Computed values

Sb substituting for Ni in amorphous Ni50Ta50 (mean across local environments, one per site) was studied in RPBE on r2SCAN geometries (remark: not checked against measurements; a learned potential made the glass; only 2 sites gave a value; sites were chosen for an easy hop of the host's atom), where its E_bind to an adjacent Ni vacancy (> 0 for attraction) equals 0.44 eV. Bi substituting for Ni in amorphous Ni60Nb40 (mean across local environments, one per site) was studied in PBEsol on r2SCAN geometries (remark: not checked against measurements; a learned potential made the glass; only 1 site gave a value; sites were chosen for an easy hop of the host's atom), where its E_bind to an adjacent Ni vacancy (> 0 for attraction) equals 0.49 eV and its ΔE‡ for the hop into a neighboring Ni vacancy equals 0.17 eV. Within PBEsol on r2SCAN geometries, Na on Ni's site in amorphous Ni50Ta50 (mean over sites) (remark: not checked against measurements; a learned potential made the glass; only 1 site gave a value; sites were chosen for an easy hop of the host's atom) is found to have an E_bind to an adjacent Ni vacancy (> 0 for attraction) of 0.03 eV. Ta substituting for Ni in amorphous Ni55W45 (mean across local environments, one per site) was studied in PBEsol on r2SCAN geometries (remark: not checked against measurements; a learned potential made the glass; only 2 sites gave a value; sites were chosen for an easy hop of the host's atom), where its E_bind to an adjacent Ni vacancy (> 0 for attraction) equals 0.11 eV.